Computed values

Compound & Space group & Case & Method & Result \\
\hline
TiMoN & I-4m2 & (100)-oriented surface, 4.2 Å thick film & DFT (PBE) & DOS within ~0.2 eV of E$_{F}$ 0.695 states/eV per atom \\
Ti4CN & I-4m2 & - & DFT-LDA & DOS within ~0.2 eV of E$_{F}$ 0.532 states/eV per atom \\
NbTi & Cmmm & (100)-oriented surface, 6.4 Å thick film & DFT-LDA & DOS within ~0.2 eV of E$_{F}$ 1.335 states/eV per atom \\
TiTaN & Cmmm & (100)-oriented surface, 7.0 Å thick film & DFT (PBE) & DOS within ~0.2 eV of E$_{F}$ 0.900 states/eV per atom \\
C49 TiSi2 & Cmcm & (100) surface, 7.0 Å film & optB88-vdW & DOS within ~0.2 eV of E$_{F}$ 0.586 states/eV per atom \\
lautite (CuAsS) & Pnma & (001)-oriented surface, 5.4 Å thick film & r2SCAN meta-GGA & DOS within ~0.2 eV of E$_{F}$ 0.296 states/eV per atom \\
SrZn$_{2}$AsSb & P3m1 & - & r2SCAN meta-GGA & DOS within ~0.2 eV of E$_{F}$ 0.018 states/eV per atom \\
LiFeAs & P4/nmm & (100)-oriented surface, 3.8 Å thick film & revPBE & DOS within ~0.2 eV of E$_{F}$ 0.584 states/eV per atom; spin polarization around the Fermi energy 27.99 %; largest local spin magnetic moment μ$_{spin}$ 2.361 μ_B \\